Calculated properties

CuHfSc, (100)-cut slab, slab thickness of about 8 Å by MGGAC -> theoretical band gap 0.0 eV
Ag6Co2TiZr7 [I4mm, no. 107] by PBEsol+DMFT -> largest lasting moment of a d shell in the paramagnet 0.584 μB, largest instantaneous moment of a d shell 1.660 μB, mass enhancement of the quasiparticles 1.270
AuPd, (100)-cut slab, thickness ≈ 9 Å, indexed as {0001} in the underlying hexagonal cell by r²SCAN -> work function 5.3 eV
NaFe2Sb2 [I4/mmm] by GGA-PBEsol -> density of states within about 0.2 eV of the Fermi level 0.494 states/eV per atom, spin polarisation near the Fermi level 4.19 %, largest spin moment on one atom 2.058 μB
Mo2WS3Te3 [Cm, no. 8], isolated sheet, 2-layer slab by r2SCAN+D3(BJ) (remark: doubtful) -> work function 5.9 eV
Co3CdO4 [Pm-3m, no. 221] by PET-OMat-S (machine-learned potential) (remark: not the ground state) -> volume 11 Å³ per atom
NiTiGe2 [P4/nmm, no. 129], (100)-oriented surface, 11.0 Å thick film by r²SCAN -> work function 4.5 eV
SnNi [P63/mmc, no. 194], (11-20)-oriented surface, 13.7 Å thick film by LDA -> work function 4.8 eV
Al2PdAgMg [P-1, no. 2] by rSCAN (remark: doubtful: it includes the strain energy of another functional's geometry) -> energy of mixing from MgAg2Al2 and MgPd2Al2 in the C2/m structure -21.18 meV/atom
Al3InAs3Sb [P3m1, no. 156] by HSE -> lattice constant a 4.168 Å, lattice constant c 13.73 Å, density 4.359 g/cm³, mean distance to the nearest neighbour 2.514 Å, shortest distance between two atoms 2.457 Å
Ir4Ca3Si4 [I-42m, no. 121], Cu_{Ir} center, 1/12 substitution by HSE -> density of states within about 0.4 eV of the Fermi level 0.288 states/eV per atom
Cu7Ag2 [C2/m, no. 12], (100)-oriented surface, 5.2 Å thick film by r²SCAN -> mean distance to the nearest neighbour 2.512 Å, distance between the film's outermost nuclei 3.505 Å, shortest distance between two atoms 2.466 Å